DFT results

When dipotassium tetrasulfide (KS2) (I-42d) is calculated with r²SCAN+rVV10, the energy of formation is -0.82 eV/atom. As measured, K2S4 (phase not stated) has a formation enthalpy of -113 kcal/mol (298 K).
When Na2Rb2GeS4 (C2/c) is calculated with r²SCAN+rVV10, the energy of formation is -1.20 eV/atom.